DFT results

We ran TASK on O vacancy in the vicinity of the a-SiO2/a-La2O3 interface (1.6 Å deep in a-SiO2, measured from interface 1) (remark: one site in one model; the defect moves or rebonds away from this site; the same calculation in HSE06 missed its lab check) and found that its transition level above valence band of amorphous La2O3 (+2/0) is 2.40 eV.